Computed values

r2SCAN+rVV10 with HSE06 band edges predicts that cubic SrTe(100) with a tetragonal AgTcO4(001) overlayer has a valence band lineup (AgTcO4 measured from SrTe) of -2.47 eV and a conduction band lineup (AgTcO4 measured from SrTe) of -2.15 eV.